Simulation summary

Formula  Case  Functional  Remark  Result
bare Ge(100), with buckled dimers (p(2×2))  reaction WF5* → WF4* + F* (further dissociation; following WF6 → WF5* + F*; the grafted W is bonded to one Ge of the surface), 1.28 nm² cell  RPBE//r2SCAN+rVV10  not checked against measurements  E$_{act}$ 0.66 eV; activation energy of the reverse reaction 0.60 eV
a-Si:H supercell of composition H$_{12}$Si$_{108}$ (hydrogen atomic fraction 10%)  reaction Si-H + HBr → Si-Br + H2 of one molecule with one Si-H bond, cleaving one typical 1.5 Å bond, attacked Si center with r_Si–H = 1.50 Å and r_Si–Si = 2.33/2.35/2.48 Å, leaving H coordinated by 1 Si  r2SCAN+rVV10  barely checked against measurements; a learned potential made the glass; probably about 0.2 eV too low, to judge by coupled cluster on molecules  activation energy relative to the molecule's lowest-energy state next to the bond 0.06 eV
hydroxylated α-Al2O3(0001), with 15.3 bridging OH per nm²  reaction O-H* + InCp → O-In* + CpH (first ligand exchange), 1.37 nm² cell  r2SCAN+rVV10  this method missed its lab check on barriers  intrinsic activation energy (adsorbed state to transition state) 1.23 eV; E$_{TS}$ relative to the separated reactants 0.67 eV; reverse barrier from the adsorbed products 0.61 eV; overall barrier height including desorption, max(E$_{j}$ − E$_{i}$) over all states i and later states j 1.23 eV
hydroxylated m-HfO$_{2}$($\bar{1}$11), OH_t = 2.3 nm⁻² and OH_br = 2.3 nm⁻² (t = terminal, br = bridging)  reaction O-H* + O-AlMe(OiPr)* → (O)2Al(OiPr)* + CH4 (later ligand exchange; following O-H* + AlMe2(OiPr) → O-AlMe(OiPr)* + CH4; the grafted Al is bonded to one O and one OH of the surface), 1.31 nm² supercell  RPBE//r2SCAN+rVV10  r2SCAN+rVV10 missed its lab check on barriers  E$_{act}$ 1.75 eV; reverse barrier from the adsorbed products 1.05 eV
β phase of the clean GaAs(001)-c(4×4) surface  reaction GeH4(g) → GeH3* + H* (dissociative adsorption) at the two atoms of one dimer (bare As and bare As), dimer located midway along its block, lateral cell area 1.28 nm²  HSE06-D3(BJ)//r2SCAN+rVV10  r2SCAN+rVV10 missed its lab check on barriers  ΔE‡ (from the adsorbed state) 1.68 eV; transition state energy with respect to the isolated reactants 1.30 eV; ΔE‡_overall, largest rise from any state to a subsequent one 1.68 eV
SiO$_{2}$ (amorphous) with 2.1 × 10¹⁴ OSiMe3/cm² and 2.1 × 10¹⁴ OH/cm²  etch step (*O)3Si(OSi(CH3)3) + HF(g) + H2O(g) → (*O)2SiF(OSi(CH3)3) + *OH + H2O(g) (HF breaking the Si-O back bond, with H2O as the proton's relay), Si site with initial Si-O bond lengths of 1.59, 1.61, 1.65 and 1.65 Å, cleavage of the 1.61 Å bond, 1.45 nm² surface cell  RPBE//r2SCAN+rVV10  r2SCAN+rVV10 missed its lab check on barriers; one patch of a glass that a learned potential made; one site of one small amorphous model; the saddle covers only part of the step  barrier height ΔE‡ above the adsorbed pre-reaction complex 1.55 eV; barrier height relative to the separated reactants 1.22 eV; reverse barrier from the adsorbed products 1.03 eV
Re(0001) clean surface  reaction AlMe3 → AlMe2* + Me* (dissociative adsorption), 1.05 nm² supercell  RPBE//r2SCAN+rVV10  r2SCAN+rVV10 missed its lab check on barriers  ΔE‡ (from the adsorbed state) -0.09 eV; transition state energy with respect to the isolated reactants -0.44 eV; activation energy of the reverse reaction 0.35 eV; ΔE‡_overall, largest rise from any state to a subsequent one 0.00 eV
otherwise H-covered 4H-SiC(0001) with bilayer steps  reaction H(g) + CH3* → CH4(g) (abstraction by a radical) at a surface C atom at a step's edge, a neighbouring C bears H, 2.62 nm² cell  RPBE//r2SCAN+rVV10  r2SCAN+rVV10 missed its lab check on barriers  ΔE‡ (from the adsorbed state) 0.81 eV; transition state energy with respect to the isolated reactants 0.91 eV; reverse barrier from the adsorbed products 2.69 eV; energetic span δE, max(E$_{j}$ − E$_{i}$) with state j after state i, desorption included 0.91 eV
β-phase Ga$_{2}$O$_{3}$(010) surface after hydroxylation, with areal densities of 5.8 nm⁻² for terminal OH and 5.8 nm⁻² for bridging OH  reaction O-H* + O-ZnEt* → (O)2Zn* + C2H6 (later ligand exchange; following O-H* + ZnEt2 → O-ZnEt* + C2H6; the grafted Zn is bonded to one O and two OH of the surface), 1.37 nm² supercell  ωB97M-V//r2SCAN+rVV10  r2SCAN+rVV10 missed its lab check on barriers; a higher saddle may lie on the way  E$_{act}$ 1.43 eV; reverse barrier from the adsorbed products 1.79 eV
otherwise clean Si(001)-2×1 with rebonded SB steps  reaction Cl* + H* → HCl(g) (recombinative desorption) at the two atoms of the upper terrace's last dimer (Si-Cl and Ge-H), 4.73 nm² cell  HSE06-D3(BJ)//r2SCAN+rVV10  r2SCAN+rVV10 missed its lab check on barriers; a bare dimer is flat rather than buckled in some state; a structure isn't fully relaxed; no saddle was found; other bonds change too; the steps were kept buckled, though a level form with spins is lower in some methods  E$_{act}$ 2.38 eV
H-covered Ge(001)-2×1  reaction CH3(g) + H* → CH4(g) (abstraction by a radical) at a surface Sn atom next to Ge, 2.56 nm² supercell  r2SCAN+rVV10  this method missed its lab check on barriers; no saddle was found; the barrier from the intact adsorbed state is unknown  activation energy from the start of the reaction path 0.00 eV; energetic span δE, max(E$_{j}$ − E$_{i}$) with state j after state i, desorption included 0.14 eV
HfF$_{4}$ (100) surface  ligand transfer F* + SiBr4 → Br* + SiFBr3, which hands Br to a top Hf atom (originally bonded to 6 F), 1.52 nm² supercell  rev-vdW-DF2//r2SCAN+rVV10  r2SCAN+rVV10 missed its lab check on barriers  barrier height measured from the adsorbed state 0.87 eV; TS energy relative to separated reactants 0.49 eV; reverse barrier from the adsorbed products 0.90 eV
clean (110) facet of rutile-structured SnO$_{2}$  ligand transfer O* + SiF4 → O-SiF3* + F*, which hands F to a top Sn atom (originally bonded to 5 O), 1.29 nm² supercell  ωB97M-V//r2SCAN+rVV10  not checked against measurements; sensitive to the slab's thickness  barrier height measured from the adsorbed state 0.00 eV; TS energy relative to separated reactants -1.00 eV; activation energy of the reverse reaction 0.94 eV; max_(i<j) (E$_{j}$ − E$_{i}$) along the reaction path 0.00 eV
Si(111) with one F bonded to every outermost Si atom  etch step ClF(g) → Cl (on the site's own Si) + F (on the site's own Si), with the surface's Si-Si (the named bond) and Si-F parted, and Si-F formed (the first reaction of ClF near the Si-Si back bond of (*Si)3SiF), 1.15 nm² supercell  HSE06-D3(BJ)//r2SCAN+rVV10 with a ωB97M-V cluster correction  r2SCAN+rVV10 missed its lab check on barriers; another bond may react more easily  barrier height measured from the adsorbed state 0.98 eV; TS energy relative to separated reactants 0.89 eV; activation energy of the reverse reaction 4.89 eV; max_(i<j) (E$_{j}$ − E$_{i}$) along the reaction path 0.98 eV
Ta(110) bearing 4.9 terrace Cl per nm²  etch step *TaOCl2 + *Cl → TaOCl3(g) (the Ta is an adatom, and takes Cl from the terrace), 1.23 nm² supercell  r2SCAN+rVV10  not checked against measurements; a higher saddle may lie on the way  E$_{act}$ 0.66 eV; reverse barrier from the adsorbed products 0.26 eV; highest overall barrier between any state and a later state, with the desorption step counted 4.67 eV
clean InN(0001)-2×2 with In adatoms  reaction NH2N(CH3)2(g) → NH2* + N(CH3)2* (dissociative adsorption; NH2 goes to the In rest atom and N(CH3)2 to the In adatom) at an adatom and the nearest rest atom (bare In and bare In), 1.30 nm² cell  HSE06-D3(BJ)//r2SCAN+rVV10  r2SCAN+rVV10 missed its lab check on barriers; its electronic state is in doubt; the surface has already gained unpaired spins  ΔE‡ (from the adsorbed state) 1.11 eV
bare Al(111) surface  etch step CF4(g) → CF2 (on 1 Al) + 2 F (each on 1 Al) (CF4 breaking its C-F bond), 1.10 nm² supercell  RPBE//r2SCAN+rVV10  not checked against measurements  barrier height measured from the adsorbed state 1.24 eV; TS energy relative to separated reactants 1.31 eV; activation energy of the reverse reaction 2.64 eV; max_(i<j) (E$_{j}$ − E$_{i}$) along the reaction path 1.31 eV
clean InP(111)A-2×2  reaction H2O(g) → OH* + H* (dissociative adsorption; OH goes to the In atom and H to the P atom) at two bonded surface atoms (bare In and bare P), 1.80 nm² cell  rev-vdW-DF2//r2SCAN+rVV10  r2SCAN+rVV10 missed its lab check on barriers  ΔE‡ (from the adsorbed state) 1.06 eV; transition state energy with respect to the isolated reactants 0.63 eV; activation energy of the reverse reaction 0.79 eV
clean InAs(001) β2(2×4)  reaction GaCl3(g) → GaCl2* + Cl* (dissociative adsorption) at the two atoms of one dimer (bare As and bare As), outermost-layer dimer, 2.96 nm² slab cell  HSE06-D3(BJ)//r2SCAN+rVV10  r2SCAN+rVV10 missed its lab check on barriers; a lower path may exist  ΔE‡ (from the adsorbed state) 2.06 eV; transition state energy with respect to the isolated reactants 0.14 eV; activation energy of the reverse reaction 0.00 eV
C(100)-(2×1):H diamond with one H per dimer C  etch step (*C)2(*CH)CH + HF(g) → (*C)2CHF + *CH2 (HF breaking the C-C dimer bond), cell area 1.01 nm²  RPBE//r2SCAN+rVV10  r2SCAN+rVV10 missed its lab check on barriers  barrier height ΔE‡ above the adsorbed pre-reaction complex 2.80 eV; barrier height relative to the separated reactants 2.83 eV; reverse barrier height 0.74 eV
amorphous Si3N4 with 4.3 NH2 and 4.3 NH per nm²  etch step (*N)2SiF2 + HF(g) + H2O(g) → (*N)SiF3 + *NH + H2O(g) (HF breaking the Si-N back bond, with H2O as the proton's relay; once the site has reacted with 1 HF), at the Si that starts bonded to F at 1.59, F at 1.60, N at 1.71 and N at 1.73 Å, whose 1.71 Å bond breaks, 1.16 nm² cell  HSE06-D3(BJ)//r2SCAN+rVV10  r2SCAN+rVV10 missed its lab check on barriers; a proton is already shared or passed in the adsorbed state; its edge-sharing tetrahedra may be unusually reactive; one patch of a glass that a learned potential made; one site of one small amorphous model; the surface is metastable, as it has a lower form  barrier height ΔE‡ above the adsorbed pre-reaction complex 1.57 eV
hydroxylated hexagonal La2O3(0001), with 10.0 OH per nm²  reaction O-H* + TaCl5 → O-TaCl4* + HCl (first ligand exchange), 1.20 nm² cell  rev-vdW-DF2//r2SCAN+rVV10  r2SCAN+rVV10 missed its lab check on barriers; a higher saddle may lie on the way; other bonds change too; the saddle covers only a later part of the step; the saddle may be that of another motion  ΔE‡ (from the adsorbed state) 1.36 eV; energetic span δE, max(E$_{j}$ − E$_{i}$) with state j after state i, desorption included 1.60 eV
bare GaP(110)  etch step CF3I(g) → CF2 (on 1 Ga) + F (on 1 Ga) + I (on 1 P) (CF3I breaking its C-I bond), 1.25 nm² cell  r2SCAN+rVV10  not checked against measurements  barrier height measured from the adsorbed state 1.32 eV; TS energy relative to separated reactants 0.68 eV; activation energy of the reverse reaction 1.21 eV; max_(i<j) (E$_{j}$ − E$_{i}$) along the reaction path 1.32 eV
bare (100)-oriented MgO substrate  etch step CF3I(g) → CF3 (on 2 Mg and 1 O) + I (on 2 Mg), with the surface's Mg-O parted (CF3I breaking its C-I bond), cell area 1.41 nm²  RPBE//r2SCAN+rVV10  not checked against measurements; a lower path may exist  barrier height ΔE‡ above the adsorbed pre-reaction complex 2.27 eV; barrier height relative to the separated reactants 2.53 eV; reverse barrier height 3.11 eV; effective activation energy E$_{a}$,eff (greatest rise from any state to any later state) 2.53 eV